Calculated properties

Compound  System  Method  Bond length H-O (at the defect) [Å]  Distance H···O (to the nearest acceptor that the defect's H faces) [Å]
alpha-Al2O3  pair made of substitutional chlorine on the oxygen site and an interstitial hydrogen atom (Cl_O–H_i), q = +2, point group C1  HSE06 at r2SCAN's lattice  0.983  1.733